First-principles data

PBEsol gives Li₄Ag₃KS₄ in P-43m a conduction-band effective mass of 0.19 m0. PBEsol+D3(BJ) gives PF5 in P63/mmc a conduction-band effective mass of 0.88 m0. PBEsol gives AlGaIn₂O₆ in Cm ([001], [010] shear strain component = +2.25%) a conduction-band effective mass of 0.23 m0. r²SCAN predicts that Pb3SnTi2O9 in P4/mmm has a conduction-band effective mass of 0.74 m0. vdW-DF gives Ba2SnZrO6 in P4/mmm a conduction-band effective mass of 0.39 m0. rev-vdW-DF2 predicts that h-boron nitride in P6₃/mmc (-0.8% uniaxial strain parallel to [11-20]) has a conduction-band effective mass of 0.52 m0. PBE gives La₂Na₂Si₃O₁₀ in I4/mmm a conduction-band effective mass of 0.43 m0. PBEsol predicts that Ca₄GeN₄ in P2₁/c ((010) plane strained biaxially by -3%) has a conduction-band effective mass of 0.37 m0.